CdInAsS (space group No. 160) / HISS / theoretical bandgap: 1.20 eV
MnRh5Se8 (space group No. 119) / SCAN+rVV10 (remark: doubtful) / N(E) within ~0.4 eV of EF: 0.364 states/eV per atom / spin polarisation in the vicinity of the Fermi level: 13.65 % / largest atomic spin magnetic moment: 3.834 μ_B